Crystal & Symmetry & Method & Shortest Ru–neighbor distance in the first coordination shell [angstrom] & Longest Ru–X distance (X = first-shell neighbor) [angstrom] \\
\hline
monoclinic HfN4RuTiZr & P2/m & DFT (r2SCAN) & 2.195 & 2.202 \\
monoclinic Al7NiRh2Ru4 & C2/m & DFT (r2SCAN) & 2.530 & 2.992 \\